DFT results

- Zn2SnGeN4 (Pmn2_1): r²SCAN, with faces that PET-OMat relaxed and DFT didn't formation energy of a 5 nm particle, from slabs that a learned potential alone relaxed -0.064 eV per atom
- Li3Rh2Ga3 (R3m): r²SCAN, with faces that PET-OMat relaxed and DFT didn't formation energy of a 5 nm particle, from slabs that a learned potential alone relaxed -0.469 eV per atom